triclinic C5H7N3OS (#2) by r²SCAN+rVV10 shifted to the HSE06 gap → lowest photon energy with direct absorption coefficient α_dir ≥ 1 μm⁻¹ 5.09 eV, calculated absorption threshold measured from the band-gap energy 0.04 eV, lowest photon energy with direct absorption coefficient α_dir ≥ 10 μm⁻¹ 5.13 eV, coefficient of direct absorption for 589 nm light 0.00 per μm, η_max of an ideal 0.5 μm thick solar cell (direct transitions only) 0.0 %
triclinic Ag2AlTeSe4 (#1) by r²SCAN+rVV10 → average atomic basin volume of silver from Bader analysis 21.4 Å^3, average atomic basin volume of aluminum from Bader analysis 6.3 Å^3, average atomic basin volume of tellurium from Bader analysis 28.8 Å^3, average atomic basin volume of selenium from Bader analysis 31.9 Å^3
tetragonal Ca2NiAl4Ge2 (#139) by r2SCAN → free-carrier plasma frequency 2.19 eV, square root of the mean-square Fermi velocity 3.15 ×10⁵ m/s, product of resistivity and mean free path 39.3 ×10⁻¹⁶ Ω m², plasma frequency along the direction where it is lowest 1.48 eV, highest plasma frequency ωp in any direction 2.48 eV, best-axis ρλ 33.4 ×10⁻¹⁶ Ω m²
Ba2Cu2AmNbO8 (P4/mmm) by r²SCAN+U → E_above_hull 23 meV per atom, theoretical density 7.68 g cm⁻³, formation energy with SOC -2.608 eV atom⁻¹
rhombohedral Y3MgNi14 (#160) by r2SCAN → V/N 13.5 Å3/atom
orthorhombic Cu2GeTe2Se (#36) by r²SCAN+rVV10 → mean energy of the filled tellurium 5s states measured from the Fermi level -11.84 eV, 5p-projected electron count per Te site in the occupied bands 4.5, mean energy of the filled tellurium 5p states measured from the Fermi level -3.38 eV, 4p-projected electron count per Se site in the occupied bands 4.5, mean energy of the filled selenium 4p states measured from the Fermi level -4.52 eV
orthorhombic HgIn4Se3 (#31) by r²SCAN+rVV10 → Fermi-level density of states g(EF) in the presence of SOC 0.009 per eV per atom
Fr2Ga2As2Se (C2/m) by HSE06 → calculated min. direct gap 1.30 eV, calculated band gap including spin-orbit coupling 0.97 eV, calculated direct gap Eg,dir with spin-orbit coupling included 1.21 eV